Compound  Space group  System  Functional  Remark  Result
SrTiO3 perovskite (1 Sc replacing Ti, 1 H interstitial, 4-f.u. cell)  -  relaxed to zero stress, lowest-energy configuration sampled, SG P1  r2SCAN+rVV10  not checked against measurements  average Sr–ligand bond length 2.704 angstrom; d_min of Sr bonds 2.512 angstrom; effective coordination number of Sr 10.1; largest Sr displacement magnitude u_max from ideal positions 0.28 angstrom; average Ti–ligand bond length 1.942 angstrom; d_min of Ti bonds 1.850 angstrom
bare Ru(0001)  -  reaction RuCp2 → C10H9Ru* + H* (by C-H scission; RuCp2 = bis(cyclopentadienyl)ruthenium) at a full inhibitor layer of bis(dimethylamino)dimethylsilane (bound by SiMe2(NMe2)2 → SiC6H17N2* + ½ H2; 1.9 per nm²), less one molecule per cell,, 1.57 nm² cell, gas at 10 Pa  transition-state theory on optB88-vdW//r2SCAN+rVV10  not checked against measurements; from a constrained structure, not a true saddle; the top may be a constrained point on the way into the layer; with estimated vibrations  Arrhenius Ea of the reaction from the adsorbed state at 250 °C 0.49 eV; log10(k/s⁻¹) from the adsorbed state at 250 °C 7.5; log10 of the rate constant of the reverse reaction in s⁻¹ at 250 °C 3.8; log10 of the reaction probability at 250 °C 0.0
gas-phase reaction MoEt4 → MoEt3 + Et  -  -  PBE0-D3(BJ)  -  bond dissociation enthalpy at 298 K 238.7 kJ mol⁻¹; ΔrS(298 K, 1 bar) 200 J/(mol K)
anosovite-type tantalum(V) nitride  -  tungsten at an interstitial site, optimal growth conditions for doping, W at 0 eV on a chemical-potential scale where the pure element is 0  r2SCAN with HSE06 band edges  a lower state may be missing; not checked against measurements  formation energy at the VBM for charge state +4 -4.66 eV; formation energy at the VBM for charge state +3 -3.17 eV; formation energy at the VBM for charge state +2 -1.68 eV
beta-Si3N4  P63/m  C on Si's site next to P on Si's site, charge 0, C1 symmetry, local vibrational mode: the 4th highest of 4, in a phonon gap  DFT (r2SCAN)  may lie within the host's longitudinal optical band  kinetic energy fraction of the mode localized on a Si atom near the defect 0.24; fraction of the mode's kinetic energy on one N atom 1.54 Å from the defect P atom 0.21; mode kinetic energy fraction on N at 1.69 Å from the defect P atom (higher value of 2 such neighbors) 0.16; fractional contribution of the defect's phosphorus atom to the kinetic energy of the mode 0.13; mode kinetic energy fraction on N at 1.69 Å from the defect P atom (lower value of 2 such neighbors) 0.04
calcium- and zirconium-codoped wurtzite AlN, with 4.17% and 4.17% of cation sites occupied, respectively  -  stress-free, Al44Ca2Zr2N48 SQS supercell, one configuration, monodomain  r2SCAN+rVV10  not checked against measurements  elastic constant C11 364 GPa; elastic constant C12 141 GPa; elastic constant C13 116 GPa; elastic constant C33 327 GPa; elastic constant C44 110 GPa
Ru2 cluster on freestanding monolayer MoS2 with one in 16 top S atoms missing  -  not reacted with the substrate  HSE06+D3(BJ)//r2SCAN+rVV10  the same calculation in r2SCAN+rVV10 missed its lab check; only one of the forms has an atom in the vacancy; the program warned about an electronic state; the heaped form may be barely stable, or a saddle  energy of the heaped or upright form less the flat-lying form 3.23 eV
F-decorated N dangling bond at an Si–N–Si site close to the Si3N4-on-Si(001) interface  -  at a depth of 0.6 Å in amorphous Si3N4 from interface 2  DFT (r2SCAN)  one site in one model; the site was built around H, so may be tight; a lower structure may be missing; not checked against measurements  binding energy (positive if bound) relative to interstitial F 4.5 Å into the amorphous Si3N4 (Fermi level at the VBM of Si) -2.46 eV; binding energy (positive if bound) relative to interstitial F 4.5 Å into the amorphous Si3N4 (Fermi level at mid-gap of Si) -3.21 eV; binding energy (positive if bound) relative to interstitial F 4.5 Å into the amorphous Si3N4 (Fermi level at the CBM of Si) -3.97 eV
Cl-decorated Σ7(321)/[-111] STGB in fcc-Ir  -  dopant on Ir site, 3.62 dopant atoms/nm²  PBEsol with spin–orbit coupling + Landauer transport  the same calculation in r2SCAN missed its lab check on pure metals' clean boundaries; the solute changed the boundary's structure; may not be converged  excess specific resistance relative to the clean boundary 0.012 fΩ m²; specific resistance 0.755 fΩ m²; electron reflection coefficient R (mean) 59.1 %; conductance per area from the Landauer formula 0.7822 ×10¹⁵ S/m²
H-passivated Si(100)-2×1 with each dimer atom bonded to one H  -  reaction Si-H* + Ru(EtCp)(dmpd) → Si-Ru(dmpd)* + EtCpH (with further changes of bonds; Ru(EtCp)(dmpd) = (2,4-dimethylpentadienyl)(ethylcyclopentadienyl)ruthenium), 1.18 nm² supercell  HSE06-D3(BJ)//r2SCAN+rVV10  r2SCAN+rVV10 missed its lab check on barriers; a lower path may exist; crowded by its periodic images; the saddle covers only part of the step  activation barrier from the adsorbed state 1.77 eV
HBr adsorbed on bare amorphous InGaZnO4  -  coverage 0.86 per nm², reacted: split into Br (on Zn) and H (on O), 1 Br-H bond opened  r2SCAN+rVV10  one small patch, and a learned potential made the glass  dispersion component of the adsorption energy from the nonlocal correlation functional -0.18 eV
periclase (magnesium oxide)  -  nickel-for-magnesium substitution  r2SCAN with HSE06 band edges  such peaks were too low in GaN; this method missed its lab check on levels  photoluminescence peak energy for radiative recombination of a conduction-band electron with the defect in charge state +1 3.72 eV
amorphous In-Ga-Zn oxide (In:Ga:Zn = 2:1:1)  -  O atom (bonded to 1 In, 2 Ga and 1 Zn; 3.65 Å from the defect) at interstitial H (charge -1; as a hydroxyl; nearest metals Ga at 2.4 Å, Ga at 2.7 Å, In at 2.7 Å, Ga at 2.8 Å and Ga at 3.1 Å)  DFT (r2SCAN)  not checked against measurements; a learned potential made the glass; the structure isn't a minimum in HSE06; it may ionize in a larger cell; metals trap two of the electrons, and in HSE06 such forms are almost never as stable as charge +1; without the cell's charged background, about 0.2 eV higher per unit of positive charge; with the core hole its sign may differ  ΔEB(O 1s, initial state) with respect to the pristine-film O average 0.82 eV; O 1s binding energy shift in the initial-state approximation, relative to the same atom without the defect 0.07 eV
dissociation of adsorbed MoO(OH) into MoO2* and H* on Si-terminated Mo5Si3(110)  -  -  RPBE//rev-vdW-DF2  -  forward activation barrier from the adsorbed reactant 1.16 eV
gaseous W(CO)(NH3)  -  name: ammine(carbonyl)tungsten  ωB97M-V//ωB97X-D3(BJ)  -  W 6s AO contribution to the ionized MO (vertical ionization) 60 %; W 5d AO contribution to the ionized MO (vertical ionization) 33 %; root-mean-square orbital radius r_rms of the electron removed by vertical ionization 2.0 angstrom
(-111)-oriented monoclinic HfO2 after surface hydroxylation (2.3 × 10¹⁴ terminal and 2.3 × 10¹⁴ bridging OH groups/cm²)  -  Hf atom (in C12H30HfN3; bonded to 3 N and C, and to 2 O of the surface) of the adsorbed product of the step O-H* + Hf(NEt2)4 → O-Hf(NEt2)3* + HNEt2, θ = 0.76 nm⁻²  HSE06 ΔSCF on r2SCAN+rVV10 geometries  its lab check passed, but had no case like this; its calibration, in a metal, may not carry over; the product may have lower forms; less sure for a transition metal in a compound  Hf 4f7/2 binding energy (referenced to the vacuum level of the adsorbate-free surface, calibrated to one measured line) 20.66 eV
4H-SiC(0001), with one H on each top Si atom, after adsorbing 6.1 HCl per nm²  -  0.98 nm² cell  r2SCAN+rVV10  a rebuilt layer, which a real surface needn't reach; from a provisional projection; on the hexagonally stacked one of this polytype's two terraces  mean C–Si back-bond ICOHP on the unmodified surface (bonds that stay intact, surface C later lifted and bonded to 1 added H) -7.02 eV; mean ICOHP of unbroken C–Si backbonds after surface modification (lifted surface C bound to 1 added H) -7.02 eV
substitutional Sb at the Al site 4.4 Å below the Al/Ir-terminated IrAl(110) surface  -  -  BEEF-vdW on rescaled rev-vdW-DF2 geometries  the same calculation in rev-vdW-DF2 missed its lab check on pure metals  formation energy of substitutional Sb at the Al site relative to SbH3(g) − 3/2 H2(g) and Al(s) 2.40 eV
zinc- and hafnium-codoped wurtzite AlN, with 16.7% and 16.7% of cation sites occupied, respectively  -  (0001) film, -2% biaxial strain, one Al32Zn8Hf8N48 SQS  r2SCAN+rVV10  not checked against measurements  a lattice parameter 3.149 angstrom; lattice parameter c 5.144 angstrom
a-InZnO (In:Zn = 1:3)  -  O atom (bonded to 2 In and 2 Zn; 3.57 Å from the defect) at an O vacancy (charge +2; the missing O was bonded to 1 In and 4 Zn; nearest metals Zn at 2.0 Å, Zn at 2.0 Å, In at 2.3 Å, Zn at 2.8 Å and Zn at 2.9 Å)  DFT (r2SCAN)  not checked against measurements; a learned potential made the glass; without the cell's charged background, about 0.2 eV higher per unit of positive charge; with the core hole its sign may differ  ΔEB(O 1s, initial state) with respect to the pristine-film O average 0.19 eV; O 1s binding energy shift in the initial-state approximation, relative to the same atom without the defect 0.04 eV
Cu3Al  Pmmn  with the a axis shorter than b  DFT (PBEsol)  not checked against measurements  (ρ₀λ)_a, constant mean free path 6.79 ×10⁻¹⁶ Ω m²; (ρ₀λ)_b, constant mean free path 8.39 ×10⁻¹⁶ Ω m²; ρ₀λ product along c (constant mean free path approximation) 7.78 ×10⁻¹⁶ Ω m²; orientation-averaged ρ₀λ figure of merit in the constant-mean-free-path approximation 7.60 ×10⁻¹⁶ Ω m²
the gas-phase protolysis AlF3 + H2O2 → Al(OOH)F2 + HF  -  -  transition-state theory with Eckart tunneling on PBE0-D3(BJ)//ωB97X-D3(BJ)  the same calculation in ωB97M-V missed its lab check on rates; overstated, as the saddle lies below the reactants; the pair may be trapped as a complex  log₁₀ of the second-order rate constant (cm³ molecule⁻¹ s⁻¹) in the infinite-pressure limit at 100 °C -13.9; log₁₀ of the second-order rate constant (cm³ molecule⁻¹ s⁻¹) in the infinite-pressure limit at 200 °C -13.6; log₁₀ of the second-order rate constant (cm³ molecule⁻¹ s⁻¹) in the infinite-pressure limit at 300 °C -13.4; log₁₀ of the second-order rate constant (cm³ molecule⁻¹ s⁻¹) in the infinite-pressure limit at 400 °C -13.3
the aqueous oxidation of the Si-H bond of SiH(GeH3)F-H (a cluster model of SiGe) by HO2⁻  -  3 further explicit waters, etchant at 1 mol/L, multistep oxidation  DLPNO-CCSD(T)/CBS//B3LYP-D4 plus ωB97M-V/SMD solvation  this method missed its lab check  maximum Gibbs energy rise from the reactants or any minimum to a later transition state at 25 °C 53.5 kJ mol⁻¹; log10 k (Eyring, per bond, k in s⁻¹, 25 °C, 1 M etchant) 3.4
gas-phase protolysis Ir(MeCp)(cod) + CH3OH → Ir(CH3O)(cod) + MeCpH  -  MeCpH: 1-methylcyclopentadiene, cod: 1,5-cyclooctadiene  ωB97X-D3(BJ)  -  S(TS) − S(separated reactants) at 298 K and 1 bar on the singlet spin surface -176.4 J/(mol K); change in zero-point energy on going from the free reactants to the singlet transition state -6.5 kJ mol⁻¹